When Gd3(BO3)S3 in P-1, #2 is calculated with PBE, the total magnetic moment per atom is 0.00 μB per atom.

When CuCoF6 in C2/m, #12 is calculated with r2SCAN+U, the total magnetic moment per atom is 0.75 μB per atom.

We ran r2SCAN+rVV10 on Ca3AsN in Pnma and found that its total magnetic moment per atom is 0.00 μB per atom.

We ran r2SCAN+U on RaFeO3 in C2/m, #12 and found that its total magnetic moment per atom is 0.00 μB per atom.

When NaScTe2 in R-3m, #166 is calculated with PBE, the total magnetic moment per atom is 0.00 μB per atom.

We ran PBE on Na2Li2Ag2S3 in Cmcm, #63 and found that its total magnetic moment per atom is 0.00 μB per atom.

When AlCl2F in Cmc2_1, #36 is calculated with optB86b-vdW, the total magnetic moment per atom is 0.00 μB per atom.

When PbFeVO5 in C2/c is calculated with r2SCAN+U, the total magnetic moment per atom is 0.00 μB per atom.

When RhAcN in P4/mmm, #123 is calculated with r2SCAN, the total magnetic moment per atom is 0.00 μB per atom.

We ran r2SCAN on Tl2Cu6Te7 in Immm and found that its total magnetic moment per atom is 0.00 μB per atom.

When Y4Cu4O9 in R3m, #160 is calculated with r2SCAN (remark: the magnetic order is undecided), the total magnetic moment per atom is 0.12 μB per atom.

When LiLu2NbO6 in P2_1, #4 is calculated with HSE06, the total magnetic moment per atom is 0.00 μB per atom.

When CrO(OH)2 in P1 is calculated with r2SCAN, the total magnetic moment per atom is 0.33 μB per atom.

We ran PBE on Y2Hf4O11 in P1, #1 and found that its total magnetic moment per atom is 0.00 μB per atom.

We ran r2SCAN on ZrTaN3 in R-3, #148 and found that its total magnetic moment per atom is 0.00 μB per atom.

We ran r2SCAN on Nb3MoCo8Al4 in Pm-3m, #221 and found that its total magnetic moment per atom is 0.56 μB per atom.